Simulation summary

| compound | system | functional | remark | result |
|---|---|---|---|---|
| Ge dangling bond (Ge_3≡Ge•) with added Cl near the SiO2/Ge(001) interface | 1.0 Å from interface 2 on the Ge side | HSE06 | one site in one model; shallow levels aren't counted; a lower structure may be missing | thermodynamically stable charge state across the entire band gap of Ge 0.00 e |
| GaN | Rh at the Ga position, charge +1, spin 1/2, about C1 symmetry, nucleus: N with 3 Ga at 1.94 to 1.99 Å and 1 Rh at 1.98 Å, 1.98 Å from the atom with the most spin | PBEsol on HSE06 geometries | - | ¹⁴N Fermi contact hyperfine constant 14.4 MHz; dipolar hyperfine coupling T of ¹⁴N (A∥ = A_iso + 2T) 6.54 MHz; quadrupolar coupling constant CQ for nitrogen-14 1.26 MHz; local spin population from Voronoi analysis 0.127 electrons |
| activated complex in the gas-phase protolytic reaction NbBr5 + CH3CH(CH3)OH → Nb(CH3CH(CH3)O)Br4 + HBr | S = 0 pathway | ωB97X-D3(BJ) | - | Nb···Br separation in the bond undergoing cleavage 2.90 Å; bond order (Mayer) of the Nb–Br bond undergoing cleavage 0.55; H···O separation in the bond undergoing cleavage 1.38 Å; bond order (Mayer) of the H–O bond undergoing cleavage 0.23; length of the developing niobium–oxygen bond 1.96 Å; Mayer's bond order for the nascent niobium-oxygen bond 0.76 |
| Rh(111) surface carrying 16.1 adsorbed chlorine atoms per nm², with no termination before adsorption | reaction HCl(g) → Cl(surface) + 1/2 H2(g), cell area 0.75 nm² | RPBE//r²SCAN+rVV10 | r2SCAN+rVV10 missed its lab check; a rebuilt layer, which a real surface needn't reach; r2SCAN+rVV10's magnetism here may be an artefact | mean energy of reaction for building up this coverage from zero 0.16 eV |
| SiH2Cl2* → SiH2Cl* + Cl* step on TaSi2(10-12) with Si termination and 9.2 Cl per nm² preadsorbed | A = 1.53 nm² | rev-vdW-DF2 | this method missed its lab check on clean surfaces' barriers; the surface itself rearranges; the layer rearranges into a lower form than its reference; it may split as it lands; the layer has a lower arrangement that the search missed; counts from the reactant's rearranged layer; the top may be too high, as its layer is in a higher form than the reactant's; may include a further rebuilding of the surface; the layer is metastable; only an estimate, as no saddle converged | Ea from the adsorbed reactant 2.75 eV |
| bare AlN(10-10) | N atom (bonded to N and O) of intact adsorbed N2O, coverage 1.08 per nm² | PBEsol ΔSCF on r²SCAN+rVV10 geometries | its lab check passed, but had no case like this; less sure, as electrons probably drifted into a level that the hole pulls down | N 1s BE (vs. E_vac of the adsorbate-free surface, one-point calibration to experiment) 405.55 eV; N 1s chemical shift referenced to the substrate's own N 1s line 4.20 eV |
| 4H-SiC | Si-Si pair (Si_C–Si_C), 4H polytype, charge +2, on the C site with 4 Si at 1.88 to 1.90 Å, atom: C with 4 Si at 1.89 to 1.92 Å, 3.3 Å from the defect | HSE06 ΔSCF on r²SCAN geometries | such values missed their lab check | C 1s core-level shift relative to the same site in the perfect crystal 1.01 eV; C 1s core-level shift with respect to the site-averaged pristine bulk value 0.98 eV |
| TS2 of the HF2⁻-mediated Si-Si bond cleavage in water for the silicon model cluster Si(SiH3)F2-SiH3 | 2 further explicit waters, etchant at 1 mol/L, associative path; at this point: Si-Si breaks | ωB97M-V/SMD//B3LYP-D4 | - | WBI(Si–Si_leaving) 0.21; intrinsic atomic orbital (IAO) charge on the Si center 1.58 e; leaving Si atom charge (IAO) -0.22 e |
| aqueous cleavage of the Ge-Ge bond of Ge(OH)2-Ge on an edge of a ten-atom cage cut from germanium and capped with H, as on a (100) face (a cluster model of germanium) by F⁻ | associative attack at 1 molar etchant, with 3 more water molecules included explicitly | ωB97M-V/C-PCM//B3LYP-D4 | this method missed its lab check | relative Gibbs energy of the pre-reactive complex (25 °C, separated reactants as zero) 25.8 kJ/mol; ΔG of TS1 for Ge-F bond formation at 25 °C with respect to the separate reactants 63.6 kJ/mol; ΔG of the first intermediate (adduct) vs. separated reactants at 25 °C 34.9 kJ/mol; ΔG_TS2 (Ge-Ge breaking, T = 25 °C, relative to the free reactants) 74.8 kJ/mol; G_rel of intermediate 2 after bond scission and attachment of a new group to the center (25 °C, reference: separated reactants) 66.4 kJ/mol; ΔG(TS3, H transfer) vs. separated reactants at 25 °C 105.1 kJ/mol |
| amorphous In-Ga-Zn oxide (In:Ga:Zn = 1:3:6) | O atom (bonded to 4 Zn; 3.40 Å from the defect) at interstitial H (charge +1; as a hydroxyl; nearest metals Zn at 2.5 Å, Zn at 2.5 Å, Zn at 2.6 Å, Ga at 3.1 Å and In at 3.6 Å) | LAK on r²SCAN geometries | such values missed their lab check; a learned potential made the glass; includes a lasting rearrangement of the glass | C_Q (e²qQ/h) of ¹⁷O 1.80 MHz |
| Si(111), with one OH on each top Si atom | ordered monolayer of the aminosilane C12H29NSi (O-H* + R-SiMe2(NMe2) → O-SiMe2R* + HNMe2, R = octyl) | r²SCAN+rVV10 on rev-vdW-DF2 geometries | not checked against measurements; a small difference, which magnifies errors; at one density or more, includes a rearrangement of the surface | incremental reaction energy per added molecule (2.61 → 3.13 nm⁻², negative if exothermic) 0.7 eV |
| gaseous TeBr(NH2) | name: amidobromotellurium | binary-encounter-Bethe (BEB) theory on G0W0 levels//ωB97X-D3(BJ) | not checked against measurements | electron impact energy at maximum σ_ion 59 eV |